Simulation summary

In2Ga3P4Sb in R3m, -1.6% biaxial strain in the (0001) plane | DFT-r2SCAN (remark: without LO-TO splitting) | highest-frequency Γ mode without LO–TO splitting 375 1/cm
MgTaCo2 in P4/mmm | DFT-r2SCAN | net spin moment 0.33 Bohr magnetons per atom
BaPbWO$_6$ in P312, pressurized to 4 GPa | DFT-r2SCAN | minimum optical phonon frequency ω$_{min}$ at the Γ point (imaginary modes negative) 18.34 1/cm | average ε$_∞$ 4.596 | directionally averaged long-wavelength refractive index 2.144
YZr4O9 in P1, at 10 GPa | DFT-r2SCAN | length of lattice vector a 5.123 Å | b 5.936 Å | c 6.245 Å | density 6.069 g/cc | average nearest-neighbor distance 2.085 Å | shortest center-to-vertex distance in the O coordination polyhedron 2.016 Å
spinel Ge$_3$N$_4$, +2% [001] uniaxial strain, lateral dimensions fixed | DFT-r2SCAN | applied uniaxial stress (σ > 0 for tension) 7.607 GPa
ordered Ca$_2$Mg$_{0.5}$Zn$_{0.5}$O$_3$ in C2/m | DFT-HSE06 | formation energy per atom -2.64 eV atom⁻¹
TiNbSi in I4mm | DFT-r2SCAN | density 5.893 g/cc | average nearest-neighbor distance 2.725 Å | length of lattice vector a 3.352 Å | c 8.472 Å | mean bond length between the Si site and its 12 nearest neighbours 2.860 Å
ordered HgSn$_{0.5}$Ge$_{0.5}$P$_2$ in I-4, in the Hg$_2$SnSiP$_4$ lattice | DFT-PBEsol | theoretical E$_{gap}$ 0.00 eV
Ti$_3$Ag in Pm-3n | PET-MAD-S 1.6 (machine-learned potential) | formation energy per atom 0.03 eV atom⁻¹
TiMoSi3C5 in P3m1 | DFT (LDA) | atomic volume 11.1 A^3/atom
Rb$_2$RuO$_2$Cl$_4$ in I4/mmm | GW (G₀W₀@r²SCAN) | theoretical E$_{gap}$ 4.27 eV
YSc$_6$InN$_8$ in Cmmm | DFT-PBEsol | minimum optical phonon frequency ω$_{min}$ at the Γ point (imaginary modes negative) 130.1 1/cm | direction-averaged lattice contribution to the thermal conductivity at room temperature 10.29 W/mK | average lattice thermal conductivity of the isotopically pure crystal at room temperature 10.29 W/mK